Simulation summary

RhAl [Pm-3m], La substitutional on Al (LaAl); r²SCAN; partial charge on lanthanum from Bader analysis 1.14 e; magnetic moment on the La atom 0 μ_B; trace of the relaxation volume tensor 19.6 Å3; shortest lanthanum-rhodium distance 2.73 Å; shortest lanthanum-aluminum distance 3.08 Å